Q: What does PBE give for substitutional cerium on the lanthanum site in LaB4C2 (Amm2, No. 38) (1 out of 4)?
A: The substitution energy is 0.27 eV.

Task: estimate the PBE+D3(BJ) result for substitutional bismuth on the selenium site (site 2 of 4) in ordered PtS0.4Se1.6 (P-3m1, No. 164) (1 out of 32).
Answer: substitution energy 0.53 eV